Computed values

According to r²SCAN, Ba2O5Sc2(211) surface (Ima2) has a surface energy of 0.9 J/m².
At the r²SCAN level, BiInPt2(11-20) surface (P-6m2) shows a surface energy of 0.9 J/m².
According to r2SCAN+rVV10, CdHg2SSe2(51-2) surface (Cm) has a surface energy of 0.4 J/m².
According to r²SCAN, ReTa2Tc(110) surface (Fm-3m) has a surface energy of 3.3 J/m².
According to r²SCAN, AsSSc2(10-12) surface (P63/mmc) has a surface energy of 1.1 J/m².
According to r²SCAN, the (112) surface of ScVO4 (Cmcm) has a surface energy of 0.7 J/m².
At the r²SCAN level, CdS(11-21) surface (P63mc) shows a surface energy of 0.5 J/m².
At the r²SCAN level, B2MnMo2(301) surface (P4/mbm) shows a surface energy of 3.2 J/m².
At the r2SCAN+rVV10 level, the (100) surface of Sc4Te5S (C2/m) shows a surface energy of 0.4 J/m².
According to r²SCAN, CoNi(0001) surface (R-3m) has a surface energy of 2.2 J/m².
At the r2SCAN+rVV10 level, the (010) surface of PdSnSe2 (Pmn21) shows a surface energy of 0.5 J/m².
According to r2SCAN+rVV10, BrISn(001) surface (Pnma) has a surface energy of 0.2 J/m².